DFT results

Q: What does BEEF-vdW give for NiCuCa4 (Pmn21, no. 31) (remark: doubtful: it includes the strain energy of another functional's geometry)?
A: The energy of mixing ΔE_mix (reference states: Ca2Ni and Ca2Cu, both in space group Pnma) is -2.575 meV per atom.